Calculated properties

| formula | system | theory | remark | result |
|---|---|---|---|---|
| α-Al2O3(0001) hydroxylated to 15.3 bridge-bonded OH per nm² | ordered monolayer of the silanetriol C2H8O3Si (O-H* + R-Si(OH)3 → O-Si(OH)2R* + H2O, R = ethyl), 1-molecule cell, 5.11 molecules/nm² | optB88-vdW on rev-vdW-DF2 geometries | this kind of calculation missed its lab check; such changes were mostly too negative; the silanes aren't cross-linked | work function shift relative to the uncoated surface, from the vacuum potential step in the absence of band bending 0.99 eV |
| amorphous 1:2:1 indium-gallium-zinc oxide | O atom (neighbours Ga at 1.84 Å (which has 4 O), Zn at 1.95 Å (4 O), Ga at 1.98 Å (5 O)), defect-free, melt-quenched sample 4, broadened by 1 eV, energy scale aligned to the experimental peak of ZnO | r2SCAN with half a core hole | not checked against measurements; a learned potential made the glass | oxygen K-edge photoabsorption cross section at peak 1 of 5 1.20 Mb; maximum cross-section σ_max of O K-edge absorption peak 2 of 5 0.92 Mb; O K-edge XANES peak cross-section (peak 3 of 5) 0.74 Mb; σ_peak (O K-edge, peak 4 of 5) 0.78 Mb; σ_peak (O K-edge, peak 5 of 5) 0.44 Mb |
| amorphous In-Zn mixed oxide with a molar In-to-Zn ratio of 1:1 | In atom (neighbours O at 2.12, 2.13, 2.15, 2.20 and 2.23 Å; nearest metal Zn at 3.11 Å; 3.04 Å from the defect) at interstitial H (charge +1; as a hydroxyl; nearest metals In at 2.6 Å, Zn at 2.6 Å, In at 2.7 Å, In at 2.9 Å and In at 3.0 Å) | HSE06 on r2SCAN geometries | such values missed their lab check, which had only other elements; a learned potential made the glass; includes a lasting rearrangement of the glass | ¹¹⁵In quadrupolar coupling constant C_Q 341 MHz; η (EFG) 0.19 |
| 4H-silicon carbide | F_C–V_Si complex, 4H polytype, charge 0, spin 1/2, on the hexagonal site of C and the quasi-cubic site of Si, about C1 symmetry, nucleus: C with 3 Si at 1.78 to 1.80 Å, 3.34 Å from the atom with the most spin | DD-PBE0 on HSE06 geometries | - | ¹³C isotropic hyperfine parameter a_iso 41.5 MHz; axial component b of the carbon-13 hyperfine tensor (A∥ = a + 2b) 17.6 MHz; site spin magnetisation (Voronoi-cell integration) 0.192 electrons |